{"compound": "monoclinic NaLi3Mn2Br4Cl4", "space_group": "Pm", "method": "HLE16", "remark": "doubtful", "CBM effective mass [m_e]": 4.20}
{"compound": "monoclinic InScAl2O6", "space_group": "Cm", "method": "LDA", "CBM effective mass [m_e]": 0.43}
{"compound": "Mg2AgGaSe2S2", "space_group": "Fmm2", "method": "LDA", "CBM effective mass [m_e]": 0.17}
{"compound": "orthorhombic Cs2CuAs", "space_group": "Cmcm", "method": "r²SCAN", "CBM effective mass [m_e]": 0.43}
{"compound": "monoclinic Cu2ZrTeS2", "space_group": "C2/m", "method": "r²SCAN", "remark": "doubtful: the gap is so narrow that the bands may be inverted", "CBM effective mass [m_e]": 0.39}
{"compound": "triclinic AuSbS2", "space_group": "P-1", "method": "MGGAC", "CBM effective mass [m_e]": 0.40}
{"compound": "tetragonal LiLuS2", "space_group": "I41/amd", "method": "r2SCAN+D3(BJ)", "CBM effective mass [m_e]": 0.35}
{"compound": "orthorhombic SrCaSe2S2", "space_group": "Pnc2", "method": "mBEEF", "CBM effective mass [m_e]": 0.52}
{"compound": "monoclinic InMnI3", "space_group": "C2/m", "method": "optB88-vdW", "remark": "not the ground state", "CBM effective mass [m_e]": 3.12}
{"compound": "monoclinic Cs2RbI3Br6", "space_group": "C2/m", "method": "PBEsol+D3(BJ)", "CBM effective mass [m_e]": 0.72}
{"compound": "monoclinic Ba2Sr2SnS5", "space_group": "Cm", "method": "r²SCAN", "remark": "doubtful", "CBM effective mass [m_e]": 0.29}
{"compound": "orthorhombic Zn6Se4TeS", "space_group": "C222", "method": "LDA", "CBM effective mass [m_e]": 0.09}
{"compound": "monoclinic Cd2Ge2P3As", "space_group": "C2", "method": "WC", "CBM effective mass [m_e]": 0.05}
{"compound": "Ba4SiGeO8", "space_group": "Pm", "method": "GGA-PBEsol", "CBM effective mass [m_e]": 0.46}
{"compound": "rhombohedral ZrSe2", "space_group": "R-3m", "system": "freestanding sheet, 3 layers", "method": "rVV10", "remark": "doubtful", "CBM effective mass [m_e]": 0.36}
{"compound": "monoclinic Hf4S7Se", "space_group": "Cm", "system": "freestanding sheet, 1 layer", "method": "r2SCAN+rVV10", "remark": "doubtful", "CBM effective mass [m_e]": 0.45}
{"compound": "tetragonal CsRbK2Na4Se4", "space_group": "I4mm", "method": "rSCAN", "CBM effective mass [m_e]": 0.27}
{"compound": "rhombohedral CaMgSbI", "space_group": "R-3m", "system": "freestanding sheet, 2 layers", "method": "LDA", "CBM effective mass [m_e]": 0.27}
{"compound": "triclinic Ag2Cd2Ga2TeSe5", "space_group": "P1", "method": "r²SCAN", "CBM effective mass [m_e]": 0.08}
{"compound": "monoclinic InFeTa2O8", "space_group": "Cm", "method": "r²SCAN", "remark": "doubtful", "CBM effective mass [m_e]": 4.83}
{"compound": "SnCdHg2S4", "space_group": "I-4", "method": "LDA", "CBM effective mass [m_e]": 0.34}
{"compound": "monoclinic Cd4HgS2Se3", "space_group": "Cm", "method": "BLYP+D3", "CBM effective mass [m_e]": 0.05}
{"compound": "tetragonal Ag2MnSiS4", "space_group": "I-42m", "method": "GGA-PBEsol", "remark": "doubtful: two programs disagree under PBEsol", "CBM effective mass [m_e]": 1.94}
{"compound": "monoclinic CuCoS2", "space_group": "P21/m", "method": "r²SCAN", "remark": "doubtful", "CBM effective mass [m_e]": 0.49}
{"compound": "orthorhombic ZrO2", "space_group": "Pbcn", "method": "HSE", "CBM effective mass [m_e]": 1.36}
{"compound": "tetragonal MgBeSn2P4", "space_group": "I-4", "method": "GGA-PBEsol", "remark": "doubtful", "CBM effective mass [m_e]": 0.25}
{"compound": "Pb5SSe2Te2", "space_group": "I4mm", "method": "r²SCAN", "CBM effective mass [m_e]": 0.50}
{"compound": "rhombohedral MgHfO3", "space_group": "R-3", "method": "r2SCAN+D3(BJ)", "CBM effective mass [m_e]": 2.14}
{"compound": "monoclinic K2AuIBr4", "space_group": "C2/m", "method": "r²SCAN", "remark": "doubtful", "CBM effective mass [m_e]": 0.16}
{"compound": "triclinic Sc3CuO6", "space_group": "P-1", "method": "r²SCAN", "CBM effective mass [m_e]": 1.55}
{"compound": "tetragonal SrAc2S2H4", "space_group": "I4/mmm", "method": "r2SCAN+SOC", "CBM effective mass [m_e]": 0.85}
{"compound": "orthorhombic HfTiSiGeO8", "space_group": "Imm2", "method": "r²SCAN", "CBM effective mass [m_e]": 1.05}